Calculated properties

formula & system & theory & remark & result \\
\hline
Al-substituted Si$_{3}$Ge (P-4m2, 2.08% of Si atoms replaced, dopant density 7.5×10²⁰ cm⁻³) & ordered alloy, periodic array of neutral dopants, site beside 2 Si and 2 Ge, at the undoped r2SCAN lattice, site symmetry mm2, no spin-orbit coupling & LAK on r²SCAN geometries & not checked against measurements; another form is close in energy, and other methods may prefer it & distance of E$_{F}$ below the VB edge 0.256 eV; conduction band minimum relative to the Fermi level 1.129 eV \\
Ga-substituted 3C-SiC (F-43m) at a doping level of 1.5×10²¹ atoms/cm³ (3.12% of Si lattice positions) & periodically doped with neutral impurities, r2SCAN cell parameters from before doping, excluding SOC & r2SCAN & not checked against measurements & ε$_{v}$ − ε$_{F}$ for the undoped host with a jellium background at matched hole concentration 0.158 eV \\
Ga-substituted 4H-SiC (P63mc, dopant concentration 3.8×10²⁰ cm⁻³, 0.781% of Si positions) & neutral dopant in a periodic supercell, hexagonal site with 4 C neighbors, undoped r2SCAN lattice parameters, 3m site symmetry, without SOC & r2SCAN & not checked against measurements; another form is close in energy, and other methods may prefer it & Fermi level position below the VBM in a rigid-band model of the undoped host with the same number of holes 0.085 eV; electronic density of states at E$_{F}$ from the undoped band structure, held rigid with the same number of valence band holes 6.7e+21 per eV per cm³ \\
SiGe (F-43m) with Al on 6.25% of the Ge sites (1.5×10²¹ cm⁻³) & ordered alloy, periodic array of neutral dopants, at the undoped r2SCAN lattice, no spin-orbit coupling & r2SCAN & not checked against measurements & distance of E$_{F}$ below the VB edge 0.414 eV; conduction band minimum relative to the Fermi level 1.115 eV \\
Ga-doped Si (Fd-3m, 2.3×10²⁰ cm⁻³, 0.463 at.% substitutional Ga) & periodically doped with neutral impurities, r2SCAN cell parameters from before doping, excluding SOC & LAK on r²SCAN geometries & not checked against measurements & ε$_{v}$ − ε$_{F}$ for the undoped host with a jellium background at matched hole concentration 0.117 eV \\
In-substituted SiGe (F-43m, 3.7% In occupancy on the Ge site, 8.7×10²⁰ cm⁻³) & periodically doped ordered alloy, neutral impurities, r2SCAN cell parameters from before doping, excluding SOC & HSE06 on r²SCAN geometries & not checked against measurements & ε$_{v}$ − ε$_{F}$ for the undoped host with a jellium background at matched hole concentration 0.334 eV \\
Al-substituted SiGe (F-43m, 1.56% Al occupancy on the Si site, 3.7×10²⁰ cm⁻³) & periodically doped ordered alloy, neutral impurities, r2SCAN cell parameters from before doping, excluding SOC & r2SCAN & not checked against measurements & Fermi level position below the VBM in a rigid-band model of the undoped host with the same number of holes 0.190 eV; electronic density of states at E$_{F}$ from the undoped band structure, held rigid with the same number of valence band holes 3e+21 per eV per cm³ \\
Ga-doped Si (Fd-3m, 9.2×10²⁰ cm⁻³, 1.85 at.% substitutional Ga) & periodically doped with neutral impurities, r2SCAN cell parameters from before doping, excluding SOC & LAK on r²SCAN geometries & not checked against measurements & ε$_{v}$ − ε$_{F}$ for the undoped host with a jellium background at matched hole concentration 0.283 eV \\
MoSe$_{2}$ (2H polytype, P63/mmc) containing 5.0×10²⁰ P atoms per cm³ on 1.56% of its Se lattice sites & non-SOC calculation, bulk layered phase, ordered array of charge-neutral dopants, undoped lattice constants from r2SCAN+rVV10 & r²SCAN on r²SCAN+rVV10 geometries & not checked against measurements & Fermi level position below the VBM in a rigid-band model of the undoped host with the same number of holes 0.240 eV; electronic density of states at E$_{F}$ from the undoped band structure, held rigid with the same number of valence band holes 3.3e+21 per eV per cm³ \\
P6_3mc GaN with a substitutional Zn_Ga concentration of 6.1×10²⁰ cm⁻³ (1.39% of Ga sites) & periodically doped with neutral impurities, r2SCAN cell parameters from before doping, excluding SOC & TASK on r²SCAN geometries & not checked against measurements & ε$_{v}$ − ε$_{F}$ for the undoped host with a jellium background at matched hole concentration 0.105 eV \\
InP (space group F-43m) doped with Be to 1.2×10²¹ cm⁻³ (6.25% substitution of In) & ordered doping with neutral centers, lattice parameters constrained to undoped r2SCAN+rVV10 values, excluding spin-orbit coupling & HSE06 on r²SCAN geometries & not checked against measurements & ε$_{v}$ − ε$_{F}$ for the undoped host with a jellium background at matched hole concentration 0.289 eV \\
Al-substituted SiGe (F-43m, 3.12% Al occupancy on the Si site, 7.3×10²⁰ cm⁻³) & periodically doped ordered alloy, neutral impurities, r2SCAN cell parameters from before doping, excluding SOC & HSE06 on r²SCAN geometries & not checked against measurements & ε$_{v}$ − ε$_{F}$ for the undoped host with a jellium background at matched hole concentration 0.295 eV \\
GaAs (F-43m) with Si on 3.7% of the As sites (8.1×10²⁰ cm⁻³) & periodic array of neutral dopants, at the undoped r2SCAN lattice, no spin-orbit coupling & LAK on r²SCAN geometries & not checked against measurements & ε$_{v}$ − ε$_{F}$ for the undoped host with a jellium background at matched hole concentration 0.246 eV \\
SiGe (space group F-43m) doped with B to 1.5×10²¹ cm⁻³ (6.25% substitution of Ge) & periodically doped ordered alloy, neutral impurities, r2SCAN cell parameters from before doping, excluding SOC & LAK on r²SCAN geometries & not checked against measurements & distance of E$_{F}$ below the VB edge 0.430 eV; conduction band minimum relative to the Fermi level 1.507 eV \\
B-substituted 3C-SiC (F-43m) at a doping level of 1.8×10²¹ atoms/cm³ (3.7% of Si lattice positions) & periodically doped with neutral impurities, r2SCAN cell parameters from before doping, excluding SOC & HSE06 on r²SCAN geometries & not checked against measurements & ε$_{v}$ − ε$_{F}$ for the undoped host with a jellium background at matched hole concentration 0.214 eV \\
Si$_{3}$Ge:B (P-4m2, 4.17% of Si sites, [B] = 1.5×10²¹ cm⁻³) & ordered alloy, periodic array of neutral dopants, site beside 4 Si, at the undoped r2SCAN lattice, site symmetry -42m, no spin-orbit coupling & LAK on r²SCAN geometries & not checked against measurements; another form is close in energy, and other methods may prefer it & distance of E$_{F}$ below the VB edge 0.423 eV; conduction band minimum relative to the Fermi level 1.255 eV \\
Si3Ge (P-4m2) with B on 3.12% of the Ge sites (3.8×10²⁰ cm⁻³) & ordered alloy, periodic array of neutral dopants, at the undoped r2SCAN lattice, no spin-orbit coupling & HSE06 on r²SCAN geometries & not checked against measurements & Fermi level position below the VBM in a rigid-band model of the undoped host with the same number of holes 0.180 eV; electronic density of states at E$_{F}$ from the undoped band structure, held rigid with the same number of valence band holes 3.4e+21 per eV per cm³ \\
SiGe (F-43m) with B on 0.926% of the Si sites (2.2×10²⁰ cm⁻³) & ordered alloy, periodic array of neutral dopants, at the undoped r2SCAN lattice, no spin-orbit coupling & TASK on r²SCAN geometries & not checked against measurements & distance of E$_{F}$ below the VB edge 0.152 eV; conduction band minimum relative to the Fermi level 1.247 eV \\
InAs (F-43m) with Mg on 6.25% of the In sites (1.1×10²¹ cm⁻³) & periodic array of neutral dopants, at the undoped r2SCAN+rVV10 lattice, no spin-orbit coupling & HSE06 on r²SCAN geometries & not checked against measurements & distance of E$_{F}$ below the VB edge 0.282 eV; conduction band minimum relative to the Fermi level 0.785 eV \\
Si$_{3}$Ge:B (P-4m2, 12.5% of Ge sites, [B] = 1.5×10²¹ cm⁻³) & periodically doped ordered alloy, neutral impurities, r2SCAN cell parameters from before doping, excluding SOC & r2SCAN & not checked against measurements & Fermi level position below the VBM in a rigid-band model of the undoped host with the same number of holes 0.430 eV; electronic density of states at E$_{F}$ from the undoped band structure, held rigid with the same number of valence band holes 5.9e+21 per eV per cm³ \\
C-substituted InAs (F-43m, 3.12% C occupancy on the As site, 5.6×10²⁰ cm⁻³) & ordered doping with neutral centers, lattice parameters constrained to undoped r2SCAN+rVV10 values, excluding spin-orbit coupling & HSE06 on r²SCAN geometries & not checked against measurements & distance of E$_{F}$ below the VB edge 0.183 eV; conduction band minimum relative to the Fermi level 0.465 eV \\
Ga-doped Si (Fd-3m, 3.12 at.% substitutional Ga, 1.5×10²¹ cm⁻³) & periodically doped with neutral impurities, r2SCAN cell parameters from before doping, excluding SOC & LAK on r²SCAN geometries & not checked against measurements & ε$_{v}$ − ε$_{F}$ for the undoped host with a jellium background at matched hole concentration 0.390 eV \\
Ga-substituted Si$_{3}$Ge (P-4m2, 6.25% of Ge atoms replaced, dopant density 7.5×10²⁰ cm⁻³) & periodically doped ordered alloy, neutral impurities, r2SCAN cell parameters from before doping, excluding SOC & LAK on r²SCAN geometries & not checked against measurements & distance of E$_{F}$ below the VB edge 0.269 eV; conduction band minimum relative to the Fermi level 1.154 eV \\
Be-substituted GaAs (F-43m, 3.12% Be occupancy on the Ga site, 6.9×10²⁰ cm⁻³) & periodically doped with neutral impurities, r2SCAN cell parameters from before doping, excluding SOC & HSE06 on r²SCAN geometries & not checked against measurements & Fermi level position below the VBM in a rigid-band model of the undoped host with the same number of holes 0.228 eV; electronic density of states at E$_{F}$ from the undoped band structure, held rigid with the same number of valence band holes 4.7e+21 per eV per cm³ \\